Q: What does RS-DDH give for cubic ordered Sr0.25Ca0.75O (Pm-3m) (+1% equibiaxial strain in (001))?
A: The calculated direct band gap is 5.966 eV.

Q: What does MACE-MPA-0 (machine-learned potential) give for orthorhombic AgRu3NbTi (Amm2) (remark: without LO-TO splitting)?
A: The ω_max(Γ) is 240 cm^-1.

Task: estimate the r2SCAN+SOC result for trigonal VNbCSn (P-3m1).
Answer: average DOS within approximately ±0.2 eV of the Fermi level 0.527 states/eV per atom

Q: What does DFT (PBEsol) give for monoclinic ordered Mg0.25Cd0.25Zn0.5Te0.25Se0.75 (Cm) ([010]–[001] shear strain: +0.75%) (remark: doubtful)?
A: The static εr is 10.1.

Task: estimate the PET-OMAD-S (machine-learned potential) result for triclinic Hg2Mg4Te5S (P1).
Answer: cell volume per atom 31.8 Å3/atom

Q: What does r2SCAN+rVV10 give for rhombohedral RuNa2Br6 (R-3)?
A: The average DOS within approximately ±0.2 eV of the Fermi level is 0.521 states/eV per atom, the degree of spin polarisation around EF is -100 % and the largest local magnetic moment (spin contribution) is 1.463 μ_B.

Q: What does DFT (PBEsol) give for rhombohedral GaIn3LuN5 (R3m)?
A: The ΔEf is -0.38 eV atom⁻¹.

Task: estimate the PET-OMat-S (machine-learned potential) result for tetragonal AgCo2Hf (P4/mmm) (keeping the HfCo2Cu lattice) (remark: without LO-TO splitting).
Answer: ω_max(Γ) 274 cm^-1

Q: What does PBEsol+DMFT give for rhombohedral Nb2MoS6 (R-3)?
A: The largest screened d-shell local moment in the paramagnetic phase is 0.402 μ_B, the largest equal-time local magnetic moment of any d shell is 1.840 μ_B and the ratio of the quasiparticle effective mass to the band mass is 1.187.

Q: What does PET-OMat-S (machine-learned potential) give for Mg3Rh2CuIn3 (P-62m)?
A: The lowest optical phonon frequency at Γ (imaginary shown as negative) is 90.53 cm^-1.

Task: estimate the DFT (PBEsol) result for NaYO2 (P63/mmc) (-1% uniaxial strain along [11-20]).
Answer: E(ε) − E(0) 0.899 meV per atom and uniaxial tensile stress (negative in compression) -2.085 GPa

Task: estimate the hybrid DFT (HSE06) result for orthorhombic ordered Ta2W0.5Mo0.5Ag (Amm2) (keeping the Ta4WMoRu2 lattice).
Answer: average DOS within approximately ±0.2 eV of the Fermi level 0.598 states/eV per atom

Task: estimate the hybrid DFT (HSE06) result for rhombohedral MoLi2NaF6 (R-3) (uniaxial strain ε = +1.5% along [0001]) (remark: without LO-TO splitting).
Answer: ω_max(Γ) 531 cm^-1

Task: estimate the TASK result for GaAlSe2 (Pnma) (remark: doubtful).
Answer: mh* (harmonic average over directions) 0.634 m0

Q: What does DFT (r2SCAN) give for tetragonal ZnCo2Si2 (P4/mbm)?
A: The calculated energy gap is 0.00 eV.

Task: estimate the DFT (PBEsol) result for trigonal Al5Pt (P-3m1) (keeping the NiAl5 lattice).
Answer: lowest optical phonon frequency at Γ (imaginary shown as negative) 76.56 cm^-1

Q: What does hybrid DFT (HSE06) give for Bi2O2ClBr (P4mm) (remark: doubtful: it relaxed to a cell whose proportions differ from the given one's by over 8%)?
A: The calculated energy gap is 3.43 eV.

Q: What does MS2 give for cubic AlCuNiW (F-43m)?
A: The average DOS within approximately ±0.2 eV of the Fermi level is 0.934 states/eV per atom and the mean Fermi velocity ⟨vF⟩ is 2.854 10⁵ m/s.

Task: estimate the PET-OMAD-S (machine-learned potential) result for orthorhombic Al2NiSc (Cmcm).
Answer: cell volume per atom 15.6 Å3/atom

Q: What does revTPSS give for tetragonal Al3Rh2Re (P4/mmm)?
A: The average DOS within approximately ±0.4 eV of the Fermi level is 0.533 states/eV per atom.

Q: What does HSE12s+SOC give for LaZrCo2Si2 (P-3m1) (-1% biaxial strain in the (0001) plane)?
A: The cell volume per atom is 18.1 Å3/atom.

Q: What does hybrid DFT (HSE06) give for trigonal ZrY2N3 (P-3m1) (pressurized to 16 GPa)?
A: The cell volume per atom is 12.6 Å3/atom.

Task: estimate the hybrid DFT (HSE06) result for orthorhombic Sn3InAu4 (Pmm2).
Answer: calculated energy gap 0.00 eV

Q: What does PET-MAD-S 1.6 (machine-learned potential) give for orthorhombic ordered Cs0.5Na0.5MgSb0.5As0.5 (Imm2)?
A: The ΔEf is -0.73 eV atom⁻¹.